Relaxed structures from a DFT study of these cases:
- a 2-atom Ti cluster on Ag(111)
- a single Ti adatom on Ag(111)
- a 3-atom Ti cluster on Ag(111)
- a 4-atom Ti cluster on Ag(111)
- a 5-atom Ti cluster on Ag(111)
- a 6-atom Ti cluster on Ag(111)

They can include metastable forms and reference structures, such as a clean host or a free molecule. Learned potentials proposed many of the starting structures, and made any amorphous part.

A slab (Ag64Ti5, net moment 4.5 μB), relaxed in PBEsol with the first 32 atoms held:
69
Lattice="11.467 0 0 5.7335 9.9307 0 0 0 25.4569" pbc="T T F"
Ag 1.433 0.827 1.989
Ag 4.3 0.827 1.989
Ag 7.167 0.827 1.989
Ag 10.034 0.827 1.989
Ag 2.867 3.31 1.989
Ag 5.734 3.31 1.989
Ag 8.601 3.31 1.989
Ag 11.467 3.31 1.989
Ag 4.3 5.793 1.989
Ag 7.167 5.793 1.989
Ag 10.034 5.793 1.989
Ag 12.901 5.793 1.989
Ag 5.734 8.275 1.989
Ag 8.601 8.275 1.989
Ag 11.467 8.275 1.989
Ag 14.333 8.275 1.989
Ag 2.867 1.655 4.33
Ag 5.734 1.655 4.33
Ag 8.601 1.655 4.33
Ag 11.467 1.655 4.33
Ag 4.3 4.138 4.33
Ag 7.167 4.138 4.33
Ag 10.034 4.138 4.33
Ag 12.901 4.138 4.33
Ag 5.734 6.621 4.33
Ag 8.601 6.621 4.33
Ag 11.467 6.621 4.33
Ag 14.333 6.621 4.33
Ag 7.167 9.103 4.33
Ag 10.034 9.103 4.33
Ag 12.9 9.103 4.33
Ag 15.767 9.103 4.33
Ag 4.297 2.477 6.615
Ag 7.17 2.477 6.614
Ag 10.049 2.464 6.609
Ag 12.886 2.465 6.609
Ag 5.733 4.987 6.625
Ag 8.6 4.971 6.628
Ag 14.334 4.971 6.628
Ag 7.171 7.461 6.641
Ag 15.763 7.46 6.641
Ag 2.882 0.003 6.661
Ag 5.733 0.017 6.676
Ag 8.585 0.003 6.661
Ag 11.467 4.969 6.652
Ag 10.035 7.452 6.663
Ag 12.899 7.452 6.663
Ag 5.734 9.912 6.654
Ag 2.796 3.272 8.887
Ag 5.734 3.336 8.868
Ag 8.671 3.271 8.886
Ag 1.422 0.807 8.973
Ag 10.045 0.807 8.973
Ag 11.467 3.3 8.958
Ag 4.252 5.837 8.967
Ag 7.215 5.839 8.966
Ag 10.039 5.789 8.992
Ag 12.894 5.789 8.992
Ag 5.733 8.259 9.033
Ag 8.609 8.293 9
Ag 11.467 8.305 8.989
Ag 14.325 8.292 9
Ag 4.287 0.858 9.07
Ag 7.18 0.857 9.069
Ti 4.252 3.997 11.062
Ti 7.218 4.001 11.059
Ti 5.737 1.944 11.293
Ti 5.733 6.138 11.285
Ti 5.737 4.116 13.042

A slab (Ag64Ti6, net moment 5 μB), relaxed in r2SCAN+rVV10 with the first 32 atoms held:
70
Lattice="11.5315 0 0 5.7657 9.9866 0 0 0 25.6" pbc="T T F"
Ag 1.441 0.832 2
Ag 4.324 0.832 2
Ag 7.207 0.832 2
Ag 10.09 0.832 2
Ag 2.883 3.329 2
Ag 5.766 3.329 2
Ag 8.649 3.329 2
Ag 11.532 3.329 2
Ag 4.324 5.826 2
Ag 7.207 5.826 2
Ag 10.09 5.826 2
Ag 12.973 5.826 2
Ag 5.766 8.322 2
Ag 8.649 8.322 2
Ag 11.532 8.322 2
Ag 14.414 8.322 2
Ag 2.883 1.664 4.354
Ag 5.766 1.664 4.354
Ag 8.649 1.664 4.354
Ag 11.532 1.664 4.354
Ag 4.324 4.161 4.354
Ag 7.207 4.161 4.354
Ag 10.09 4.161 4.354
Ag 12.973 4.161 4.354
Ag 5.766 6.658 4.354
Ag 8.649 6.658 4.354
Ag 11.532 6.658 4.354
Ag 14.414 6.658 4.354
Ag 7.207 9.154 4.354
Ag 10.09 9.154 4.354
Ag 12.973 9.154 4.354
Ag 15.856 9.154 4.354
Ag 15.846 7.5 6.642
Ag 5.755 0.008 6.674
Ag 8.635 0.024 6.661
Ag 1.438 2.483 6.696
Ag 4.335 2.502 6.714
Ag 7.2 2.514 6.718
Ag 10.1 2.51 6.676
Ag 5.772 4.987 6.662
Ag 8.687 4.975 6.666
Ag 11.547 4.99 6.71
Ag 14.406 4.988 6.673
Ag 7.206 7.488 6.67
Ag 10.072 7.487 6.697
Ag 12.959 7.484 6.671
Ag 5.768 9.98 6.677
Ag 8.642 9.984 6.72
Ag 4.353 5.843 8.941
Ag 7.315 5.769 8.948
Ag 10.105 0.894 8.985
Ag 2.869 3.292 9.046
Ag 5.775 8.259 9.012
Ag 11.467 8.361 9.014
Ag 14.38 8.373 8.956
Ag 1.425 0.819 9.102
Ag 4.296 0.843 9.064
Ag 7.126 0.869 9.057
Ag 8.653 3.301 9.087
Ag 11.55 3.327 9.099
Ag 10.133 5.835 9.074
Ag 12.979 5.809 9.094
Ag 8.616 8.311 9.116
Ag 5.746 3.378 9.163
Ti 8.732 0.086 11.23
Ti 3.197 5.092 11.236
Ti 5.928 6.399 11.196
Ti 17.023 9.691 11.247
Ti 12.897 7.602 11.268
Ti 15.346 7.6 11.467

A slab (Ag64Ti6, net moment 4.6 μB), relaxed in r2SCAN+rVV10 with the first 32 atoms held:
70
Lattice="11.5315 0 0 5.7657 9.9866 0 0 0 25.6" pbc="T T F"
Ag 1.441 0.832 2
Ag 4.324 0.832 2
Ag 7.207 0.832 2
Ag 10.09 0.832 2
Ag 2.883 3.329 2
Ag 5.766 3.329 2
Ag 8.649 3.329 2
Ag 11.532 3.329 2
Ag 4.324 5.826 2
Ag 7.207 5.826 2
Ag 10.09 5.826 2
Ag 12.973 5.826 2
Ag 5.766 8.322 2
Ag 8.649 8.322 2
Ag 11.532 8.322 2
Ag 14.414 8.322 2
Ag 2.883 1.664 4.354
Ag 5.766 1.664 4.354
Ag 8.649 1.664 4.354
Ag 11.532 1.664 4.354
Ag 4.324 4.161 4.354
Ag 7.207 4.161 4.354
Ag 10.09 4.161 4.354
Ag 12.973 4.161 4.354
Ag 5.766 6.658 4.354
Ag 8.649 6.658 4.354
Ag 11.532 6.658 4.354
Ag 14.414 6.658 4.354
Ag 7.207 9.154 4.354
Ag 10.09 9.154 4.354
Ag 12.973 9.154 4.354
Ag 15.856 9.154 4.354
Ag 8.656 5.008 6.646
Ag 2.892 0.01 6.692
Ag 5.774 0 6.716
Ag 4.315 2.494 6.682
Ag 7.199 2.487 6.66
Ag 10.098 2.487 6.665
Ag 12.959 2.487 6.691
Ag 5.754 4.982 6.661
Ag 11.538 4.978 6.704
Ag 14.395 4.987 6.669
Ag 7.207 7.503 6.67
Ag 10.098 7.502 6.672
Ag 12.98 7.476 6.735
Ag 15.86 7.504 6.69
Ag 5.776 9.976 6.679
Ag 14.403 9.984 6.699
Ag 8.639 3.355 8.917
Ag 7.185 5.833 8.943
Ag 10.131 0.784 9.017
Ag 2.84 3.302 9.038
Ag 5.76 3.279 9.023
Ag 4.254 5.841 8.968
Ag 10.143 5.881 9.004
Ag 8.664 8.356 9.044
Ag 1.451 0.819 9.057
Ag 4.326 0.843 9.083
Ag 7.224 0.835 9.117
Ag 11.511 3.279 9.126
Ag 12.963 5.785 9.125
Ag 5.795 8.325 9.105
Ag 11.539 8.338 9.072
Ag 14.43 8.334 9.106
Ti 8.932 1.943 11.224
Ti 4.428 4.244 11.214
Ti 7.227 4.231 11.324
Ti 9.863 4.272 11.256
Ti 5.718 6.394 11.266
Ti 8.549 6.56 11.264

A slab (Ag64Ti6, net moment 3.1 μB), relaxed in r2SCAN+rVV10 with the first 32 atoms held:
70
Lattice="11.5315 0 0 5.7657 9.9866 0 0 0 25.6" pbc="T T F"
Ag 1.441 0.832 2
Ag 4.324 0.832 2
Ag 7.207 0.832 2
Ag 10.09 0.832 2
Ag 2.883 3.329 2
Ag 5.766 3.329 2
Ag 8.649 3.329 2
Ag 11.532 3.329 2
Ag 4.324 5.826 2
Ag 7.207 5.826 2
Ag 10.09 5.826 2
Ag 12.973 5.826 2
Ag 5.766 8.322 2
Ag 8.649 8.322 2
Ag 11.532 8.322 2
Ag 14.414 8.322 2
Ag 2.883 1.664 4.354
Ag 5.766 1.664 4.354
Ag 8.649 1.664 4.354
Ag 11.532 1.664 4.354
Ag 4.324 4.161 4.354
Ag 7.207 4.161 4.354
Ag 10.09 4.161 4.354
Ag 12.973 4.161 4.354
Ag 5.766 6.658 4.354
Ag 8.649 6.658 4.354
Ag 11.532 6.658 4.354
Ag 14.414 6.658 4.354
Ag 7.207 9.154 4.354
Ag 10.09 9.154 4.354
Ag 12.973 9.154 4.354
Ag 15.856 9.154 4.354
Ag 11.524 5.014 6.648
Ag 12.969 7.524 6.648
Ag 8.646 0 6.685
Ag 11.529 0.003 6.689
Ag 1.445 2.487 6.656
Ag 4.35 2.471 6.652
Ag 7.208 2.493 6.689
Ag 10.087 2.5 6.664
Ag 2.887 4.989 6.656
Ag 5.762 4.989 6.703
Ag 8.646 4.986 6.686
Ag 7.209 7.489 6.714
Ag 10.083 7.492 6.698
Ag 15.852 7.485 6.707
Ag 8.651 9.98 6.692
Ag 11.525 9.982 6.709
Ag 2.974 3.285 8.937
Ag 11.557 3.378 8.932
Ag 13.013 5.921 8.922
Ag 1.453 0.797 9.043
Ag 10.053 0.842 9.037
Ag 10.033 5.844 9.049
Ag 4.327 0.808 9.11
Ag 7.189 0.817 9.055
Ag 5.775 3.309 9.069
Ag 8.623 3.291 9.06
Ag 4.312 5.813 9.07
Ag 7.194 5.809 9.052
Ag 5.751 8.335 9.052
Ag 8.647 8.324 9.098
Ag 11.519 8.32 9.097
Ag 14.413 8.344 9.07
Ti 13.121 4.219 11.094
Ti 11.545 1.857 11.217
Ti 10.19 4.032 11.325
Ti 11.597 6.259 11.318
Ti 2.584 1.897 11.416
Ti 11.958 3.525 13.188

A slab (Ag64Ti6, net moment 0.1 μB), relaxed in r2SCAN+rVV10 with the first 32 atoms held:
70
Lattice="11.5315 0 0 5.7657 9.9866 0 0 0 25.6" pbc="T T F"
Ag 1.441 0.832 2
Ag 4.324 0.832 2
Ag 7.207 0.832 2
Ag 10.09 0.832 2
Ag 2.883 3.329 2
Ag 5.766 3.329 2
Ag 8.649 3.329 2
Ag 11.532 3.329 2
Ag 4.324 5.826 2
Ag 7.207 5.826 2
Ag 10.09 5.826 2
Ag 12.973 5.826 2
Ag 5.766 8.322 2
Ag 8.649 8.322 2
Ag 11.532 8.322 2
Ag 14.414 8.322 2
Ag 2.883 1.664 4.354
Ag 5.766 1.664 4.354
Ag 8.649 1.664 4.354
Ag 11.532 1.664 4.354
Ag 4.324 4.161 4.354
Ag 7.207 4.161 4.354
Ag 10.09 4.161 4.354
Ag 12.973 4.161 4.354
Ag 5.766 6.658 4.354
Ag 8.649 6.658 4.354
Ag 11.532 6.658 4.354
Ag 14.414 6.658 4.354
Ag 7.207 9.154 4.354
Ag 10.09 9.154 4.354
Ag 12.973 9.154 4.354
Ag 15.856 9.154 4.354
Ag 10.134 2.478 6.625
Ag 5.747 5.005 6.64
Ag 8.652 5.007 6.646
Ag 0.008 0.003 6.679
Ag 5.77 0.008 6.729
Ag 8.63 0.011 6.718
Ag 1.453 2.489 6.693
Ag 4.299 2.474 6.651
Ag 7.208 2.487 6.65
Ag 11.524 5.004 6.705
Ag 14.401 4.983 6.685
Ag 7.209 7.502 6.673
Ag 10.083 7.49 6.73
Ag 12.964 7.494 6.719
Ag 15.843 7.513 6.659
Ag 8.661 9.961 6.717
Ag 5.72 3.317 8.887
Ag 8.771 3.286 8.869
Ag 7.183 5.804 8.94
Ag 1.453 0.818 9.049
Ag 10.106 0.83 9.04
Ag 11.569 3.323 9.04
Ag 4.25 5.911 8.975
Ag 5.756 8.363 9.023
Ag 4.303 0.809 9.112
Ag 2.877 3.303 9.09
Ag 10.084 5.8 9.125
Ag 12.963 5.822 9.073
Ag 11.507 8.332 9.089
Ag 14.393 8.362 9.072
Ag 7.208 0.89 9.189
Ag 8.62 8.284 9.179
Ti 7.368 3.913 11.04
Ti 4.534 4.359 11.207
Ti 5.859 6.598 11.253
Ti 5.594 2.083 11.398
Ti 8.388 6.269 11.446
Ti 6.326 4.65 13.101

A slab (Ag64Ti6, net moment 8.2 μB), relaxed in r2SCAN+rVV10 with the first 32 atoms held:
70
Lattice="11.5315 0 0 5.7657 9.9866 0 0 0 25.6" pbc="T T F"
Ag 1.441 0.832 2
Ag 4.324 0.832 2
Ag 7.207 0.832 2
Ag 10.09 0.832 2
Ag 2.883 3.329 2
Ag 5.766 3.329 2
Ag 8.649 3.329 2
Ag 11.532 3.329 2
Ag 4.324 5.826 2
Ag 7.207 5.826 2
Ag 10.09 5.826 2
Ag 12.973 5.826 2
Ag 5.766 8.322 2
Ag 8.649 8.322 2
Ag 11.532 8.322 2
Ag 14.414 8.322 2
Ag 2.883 1.664 4.354
Ag 5.766 1.664 4.354
Ag 8.649 1.664 4.354
Ag 11.532 1.664 4.354
Ag 4.324 4.161 4.354
Ag 7.207 4.161 4.354
Ag 10.09 4.161 4.354
Ag 12.973 4.161 4.354
Ag 5.766 6.658 4.354
Ag 8.649 6.658 4.354
Ag 11.532 6.658 4.354
Ag 14.414 6.658 4.354
Ag 7.207 9.154 4.354
Ag 10.09 9.154 4.354
Ag 12.973 9.154 4.354
Ag 15.856 9.154 4.354
Ag 4.305 2.497 6.621
Ag 5.785 5.037 6.633
Ag 8.62 9.971 6.649
Ag 5.789 0.005 6.718
Ag 8.614 0.012 6.689
Ag 7.209 2.465 6.701
Ag 10.088 2.477 6.678
Ag 12.961 2.488 6.704
Ag 2.889 4.994 6.699
Ag 8.653 5.007 6.671
Ag 11.527 4.978 6.713
Ag 4.345 7.484 6.651
Ag 7.231 7.496 6.715
Ag 10.108 7.502 6.712
Ag 12.964 7.476 6.653
Ag 17.283 9.983 6.696
Ag 5.699 3.43 8.841
Ag 4.223 0.83 8.902
Ag 14.45 8.265 8.907
Ag 10.014 0.747 9.048
Ag 8.684 3.367 8.956
Ag 12.973 5.798 9.049
Ag 5.783 8.304 9.043
Ag 1.397 0.814 9.076
Ag 2.837 3.327 9.064
Ag 11.493 3.281 9.087
Ag 4.32 5.835 9.071
Ag 7.229 5.848 9.092
Ag 10.11 5.843 9.065
Ag 8.699 8.328 9.101
Ag 11.635 8.318 9.071
Ti 7.004 1.008 9.671
Ti 4.736 2.311 11.156
Ag 7.081 3.787 11.205
Ti 9.026 1.857 11.306
Ti 13.717 9.28 11.281
Ti 10.84 9.728 11.293
Ti 6.718 1.192 12.519

A slab (Ag64Ti6, net moment 4.6 μB), relaxed in RPBE with the first 32 atoms held:
70
Lattice="11.9102 0 0 5.9551 10.3145 0 0 0 26.4407" pbc="T T F"
Ag 1.488 0.859 2.066
Ag 4.466 0.859 2.066
Ag 7.444 0.859 2.066
Ag 10.421 0.859 2.066
Ag 2.978 3.438 2.066
Ag 5.955 3.438 2.066
Ag 8.933 3.438 2.066
Ag 11.911 3.438 2.066
Ag 4.466 6.017 2.066
Ag 7.444 6.017 2.066
Ag 10.421 6.017 2.066
Ag 13.399 6.017 2.066
Ag 5.955 8.595 2.066
Ag 8.933 8.595 2.066
Ag 11.911 8.595 2.066
Ag 14.887 8.595 2.066
Ag 2.978 1.719 4.497
Ag 5.955 1.719 4.497
Ag 8.933 1.719 4.497
Ag 11.911 1.719 4.497
Ag 4.466 4.298 4.497
Ag 7.444 4.298 4.497
Ag 10.421 4.298 4.497
Ag 13.399 4.298 4.497
Ag 5.955 6.877 4.497
Ag 8.933 6.877 4.497
Ag 11.911 6.877 4.497
Ag 14.887 6.877 4.497
Ag 7.444 9.455 4.497
Ag 10.421 9.455 4.497
Ag 13.399 9.455 4.497
Ag 16.377 9.455 4.497
Ag 16.38 7.766 6.846
Ag 2.972 0.005 6.925
Ag 5.948 0.004 6.905
Ag 8.912 0.025 6.874
Ag 1.486 2.553 6.918
Ag 4.484 2.594 6.942
Ag 7.421 2.602 6.942
Ag 10.423 2.58 6.891
Ag 5.965 5.15 6.865
Ag 8.977 5.137 6.867
Ag 11.924 5.142 6.904
Ag 14.866 5.138 6.852
Ag 7.438 7.743 6.897
Ag 10.423 7.74 6.913
Ag 13.393 7.726 6.89
Ag 5.947 10.298 6.92
Ag 4.427 6.048 9.129
Ag 7.583 5.96 9.215
Ag 14.878 8.637 9.239
Ag 4.437 0.876 9.342
Ag 10.39 0.926 9.295
Ag 10.483 6.023 9.339
Ag 1.447 0.809 9.404
Ag 7.35 0.923 9.365
Ag 2.949 3.395 9.368
Ag 8.908 3.419 9.386
Ag 11.911 3.406 9.374
Ag 13.386 5.951 9.364
Ag 8.948 8.587 9.36
Ag 11.903 8.623 9.377
Ag 6.014 8.437 9.454
Ag 5.891 3.554 9.629
Ti 5.943 6.125 11.454
Ti 3.398 5.338 11.557
Ti 13.553 7.678 11.601
Ti 17.463 10.096 11.586
Ti 14.917 10.241 11.564
Ti 16.004 7.852 11.824

A slab (Ag64Ti6, net moment 3.6 μB), relaxed in PBEsol with the first 32 atoms held:
70
Lattice="11.467 0 0 5.7335 9.9307 0 0 0 25.4569" pbc="T T F"
Ag 1.433 0.827 1.989
Ag 4.3 0.827 1.989
Ag 7.167 0.827 1.989
Ag 10.034 0.827 1.989
Ag 2.867 3.31 1.989
Ag 5.734 3.31 1.989
Ag 8.601 3.31 1.989
Ag 11.467 3.31 1.989
Ag 4.3 5.793 1.989
Ag 7.167 5.793 1.989
Ag 10.034 5.793 1.989
Ag 12.901 5.793 1.989
Ag 5.734 8.275 1.989
Ag 8.601 8.275 1.989
Ag 11.467 8.275 1.989
Ag 14.333 8.275 1.989
Ag 2.867 1.655 4.33
Ag 5.734 1.655 4.33
Ag 8.601 1.655 4.33
Ag 11.467 1.655 4.33
Ag 4.3 4.138 4.33
Ag 7.167 4.138 4.33
Ag 10.034 4.138 4.33
Ag 12.901 4.138 4.33
Ag 5.734 6.621 4.33
Ag 8.601 6.621 4.33
Ag 11.467 6.621 4.33
Ag 14.333 6.621 4.33
Ag 7.167 9.103 4.33
Ag 10.034 9.103 4.33
Ag 12.9 9.103 4.33
Ag 15.767 9.103 4.33
Ag 5.724 0.007 6.641
Ag 8.595 0.018 6.631
Ag 11.469 0.009 6.632
Ag 10.041 2.49 6.645
Ag 8.63 4.948 6.635
Ag 5.747 4.96 6.623
Ag 11.464 4.958 6.647
Ag 14.326 4.962 6.632
Ag 7.177 7.441 6.629
Ag 12.882 7.446 6.631
Ag 15.761 7.452 6.587
Ag 1.437 2.482 6.663
Ag 4.302 2.49 6.673
Ag 7.16 2.492 6.67
Ag 10.021 7.45 6.671
Ag 8.596 9.925 6.674
Ag 7.255 5.744 8.926
Ag 4.346 5.804 8.883
Ag 5.743 8.238 8.892
Ag 14.325 8.279 8.893
Ag 1.435 0.837 9.028
Ag 4.272 0.846 8.995
Ag 7.109 0.85 8.997
Ag 10.051 0.882 8.971
Ag 2.861 3.31 9.03
Ag 8.602 3.286 9.015
Ag 11.476 3.307 9.027
Ag 10.051 5.805 9.016
Ag 12.861 5.756 8.973
Ag 11.415 8.316 8.997
Ag 5.721 3.342 9.066
Ag 8.565 8.274 9.074
Ti 3.096 5.289 11.128
Ti 5.856 6.547 11.08
Ti 12.952 7.43 11.127
Ti 5.576 9.59 11.134
Ti 14.384 9.906 11.128
Ti 15.387 7.679 11.472

A slab (Ag64Ti6, net moment 0.2 μB), relaxed in RPBE with the first 32 atoms held:
70
Lattice="11.9102 0 0 5.9551 10.3145 0 0 0 26.4407" pbc="T T F"
Ag 1.488 0.859 2.066
Ag 4.466 0.859 2.066
Ag 7.444 0.859 2.066
Ag 10.421 0.859 2.066
Ag 2.978 3.438 2.066
Ag 5.955 3.438 2.066
Ag 8.933 3.438 2.066
Ag 11.911 3.438 2.066
Ag 4.466 6.017 2.066
Ag 7.444 6.017 2.066
Ag 10.421 6.017 2.066
Ag 13.399 6.017 2.066
Ag 5.955 8.595 2.066
Ag 8.933 8.595 2.066
Ag 11.911 8.595 2.066
Ag 14.887 8.595 2.066
Ag 2.978 1.719 4.497
Ag 5.955 1.719 4.497
Ag 8.933 1.719 4.497
Ag 11.911 1.719 4.497
Ag 4.466 4.298 4.497
Ag 7.444 4.298 4.497
Ag 10.421 4.298 4.497
Ag 13.399 4.298 4.497
Ag 5.955 6.877 4.497
Ag 8.933 6.877 4.497
Ag 11.911 6.877 4.497
Ag 14.887 6.877 4.497
Ag 7.444 9.455 4.497
Ag 10.421 9.455 4.497
Ag 13.399 9.455 4.497
Ag 16.377 9.455 4.497
Ag 10.473 2.551 6.819
Ag 8.909 0.013 6.926
Ag 1.505 2.571 6.898
Ag 4.444 2.558 6.867
Ag 7.437 2.568 6.854
Ag 5.937 5.168 6.856
Ag 8.933 5.174 6.856
Ag 11.89 5.171 6.921
Ag 14.873 5.152 6.892
Ag 13.386 7.742 6.926
Ag 7.447 7.753 6.879
Ag 16.367 7.754 6.879
Ag 5.969 10.308 6.89
Ag 8.962 10.289 6.948
Ag 5.957 0.013 6.953
Ag 10.41 7.73 6.951
Ag 9.069 3.371 9.116
Ag 5.917 3.422 9.18
Ag 7.423 6.023 9.217
Ag 1.51 0.846 9.324
Ag 10.446 0.844 9.311
Ag 11.949 3.429 9.313
Ag 13.372 6.015 9.347
Ag 4.382 6.089 9.28
Ag 5.95 8.625 9.336
Ag 14.868 8.633 9.346
Ag 2.968 3.424 9.374
Ag 11.881 8.609 9.368
Ag 4.468 0.867 9.474
Ag 7.451 0.928 9.515
Ag 10.381 5.979 9.479
Ag 8.905 8.554 9.5
Ti 7.653 4.101 11.325
Ti 4.724 4.439 11.546
Ti 6.02 6.716 11.585
Ti 5.939 2.265 11.818
Ti 8.521 6.476 11.832
Ti 6.581 4.814 13.424

A slab (Ag64Ti6, net moment 0.8 μB), relaxed in PBEsol with the first 32 atoms held:
70
Lattice="11.467 0 0 5.7335 9.9307 0 0 0 25.4569" pbc="T T F"
Ag 1.433 0.827 1.989
Ag 4.3 0.827 1.989
Ag 7.167 0.827 1.989
Ag 10.034 0.827 1.989
Ag 2.867 3.31 1.989
Ag 5.734 3.31 1.989
Ag 8.601 3.31 1.989
Ag 11.467 3.31 1.989
Ag 4.3 5.793 1.989
Ag 7.167 5.793 1.989
Ag 10.034 5.793 1.989
Ag 12.901 5.793 1.989
Ag 5.734 8.275 1.989
Ag 8.601 8.275 1.989
Ag 11.467 8.275 1.989
Ag 14.333 8.275 1.989
Ag 2.867 1.655 4.33
Ag 5.734 1.655 4.33
Ag 8.601 1.655 4.33
Ag 11.467 1.655 4.33
Ag 4.3 4.138 4.33
Ag 7.167 4.138 4.33
Ag 10.034 4.138 4.33
Ag 12.901 4.138 4.33
Ag 5.734 6.621 4.33
Ag 8.601 6.621 4.33
Ag 11.467 6.621 4.33
Ag 14.333 6.621 4.33
Ag 7.167 9.103 4.33
Ag 10.034 9.103 4.33
Ag 12.9 9.103 4.33
Ag 15.767 9.103 4.33
Ag 1.441 2.474 6.64
Ag 4.282 2.468 6.626
Ag 7.157 2.471 6.605
Ag 10.08 2.454 6.576
Ag 5.715 4.977 6.6
Ag 8.605 4.977 6.607
Ag 14.31 4.961 6.631
Ag 7.172 7.473 6.623
Ag 15.76 7.467 6.636
Ag 5.745 9.928 6.641
Ag 5.732 0.01 6.695
Ag 8.581 0.009 6.67
Ag 11.446 4.977 6.671
Ag 10.023 7.442 6.697
Ag 12.889 7.454 6.67
Ag 8.625 9.918 6.686
Ag 8.715 3.237 8.781
Ag 5.715 3.325 8.86
Ag 4.215 5.827 8.919
Ag 7.15 5.812 8.858
Ag 1.447 0.822 8.981
Ag 10.055 0.807 8.969
Ag 2.84 3.296 8.989
Ag 11.489 3.302 8.968
Ag 12.865 5.795 8.999
Ag 5.739 8.305 8.991
Ag 11.446 8.29 9.017
Ag 14.321 8.296 9.001
Ag 4.305 0.854 9.106
Ag 7.173 0.868 9.11
Ag 9.991 5.769 9.121
Ag 8.586 8.268 9.099
Ti 7.448 3.992 10.935
Ti 5.714 6.446 11.133
Ti 4.45 4.181 11.161
Ti 5.774 2.157 11.358
Ti 8.116 6.383 11.385
Ti 6.319 4.643 12.938
